Calculated properties

Crystal, Symmetry, Case, Functional, Remark, Result
β-Ga2O3, C2/m, "bromine atom occupying an oxygen lattice site, charge +2, spin 1/2, on the O site with 3 Ga at a mean 1.91 Å, about C1 symmetry, nucleus: Ga with 6 O at 1.92 to 2.16 Å, 2.16 Å from the atom with the most spin", r2SCAN on HSE06 geometries, this charge is never the stable one, quadrupole coupling eQVzz/h of ⁶⁹Ga 21.4 MHz; net spin on the atom (in its Voronoi cell) -0.001 electrons
GaN, -, "calcium atom occupying a gallium lattice site next to a magnesium atom occupying a gallium lattice site, charge 0, spin 1, about C1 symmetry, nucleus: Ga with 4 N at 1.93 to 1.95 Å, 5.38 Å from the atom with the most spin", HSE06, -, quadrupole coupling eQVzz/h of ⁶⁹Ga 21.2 MHz; field-gradient asymmetry η 0.19; net spin on the atom (in its Voronoi cell) -0.008 electrons; net s spin on the atom (in its PAW sphere) -0.006 electrons; net p spin on the atom (in its PAW sphere) -0.012 electrons; net d spin on the atom (in its PAW sphere) 0.009 electrons